Within HSE06+D3, Ga2TeS (R3m) (-2% uniaxial strain along [1-100]) is found to have a mean transverse strain of 0.456 %.

Within DFT-r2SCAN, tetragonal Ir-Ni-Cu-Al compound Ir2NiCuAl2 (P4mm) (under uniaxial strain of -3.6% in the [110] direction) is found to have a mean transverse strain of 1.144 %.

Within DFT-PBEsol, Ir3Co4 (R3m) (-2% uniaxial strain along [1-100]) is found to have a mean transverse strain of 0.511 %.

Within DFT-r2SCAN, hexagonal CrV2WN4 (chromium vanadium tungsten nitride) (P-6m2) (under uniaxial strain of -1.5% in the [0001] direction) is found to have a mean transverse strain of 0.327 %.

Within DFT-PBEsol, orthorhombic Nd-Ni-Al compound NdNiAl2 (Cmcm) (under uniaxial strain of +1% in the [001] direction) (remark: doubtful: the cells may be in different spin or electronic states, so their differences needn't come from the stated change) is found to have a mean transverse strain of -0.247 %.

PdCuSn4 (P4/mmm) (+0.75% uniaxial strain along [001]) was studied in DFT-r2SCAN, where its mean transverse strain equals -0.268 %.

Cu2HgSnTe4 (I-42m) (-2.4% uniaxial strain along [001]) was studied in DFT-r2SCAN, where its mean transverse strain equals 0.939 %.

tetragonal Mn-Sn compound MnSn2 (I4/mcm) (under uniaxial strain of +0.8% in the [001] direction) was studied in DFT-PBEsol, where its mean transverse strain equals -0.171 %.

scheelite-type YVO4 (I41/a) (-1.5% uniaxial strain along [001]) was studied in DFT-HSE06, where its mean transverse strain equals 0.413 %.

cassiterite (SnO2) (under uniaxial strain of +1.6% in the [110] direction) was studied in DFT-HSE06, where its mean transverse strain equals -0.197 %.

rhombohedral RuZrNbN2 (ruthenium zirconium niobium nitride) (R3m) (under uniaxial strain of -2% in the [0001] direction) was studied in DFT-r2SCAN, where its mean transverse strain equals 0.516 %.

hexagonal Te2Se (P6_3mc) (under uniaxial strain of -1.5% in the [0001] direction) was studied in HSE06+D3, where its mean transverse strain equals 0.176 %.

tetragonal SrCuO2 (under uniaxial strain of -1.5% in the [001] direction) was studied in DFT-r2SCAN, where its mean transverse strain equals 0.189 %.

Within DFT-r2SCAN, V3Cr4 (R-3) (+0.5% uniaxial strain along [0001]) is found to have a mean transverse strain of -0.209 %.

Ba3Ta2CrO9 (P-3m1) (+1% uniaxial strain along [0001]) was studied in DFT-r2SCAN, where its mean transverse strain equals -0.252 %.

trigonal In4Ga2P5As (P3m1) (under uniaxial strain of +3% in the [1-100] direction) was studied in DFT-HSE06, where its mean transverse strain equals -0.930 %.